Simulation summary

Compound	Symmetry	Method	Density [g/cm³]	Energy above competing phases [meV/atom]	Cohesive energy [eV/atom]
Cs-Pb compound CsPb₃	Fm3̄m, No. 225	r2SCAN	6.38	94	2.46
CsClF	I4/mcm	r2SCAN	3.61	81	2.88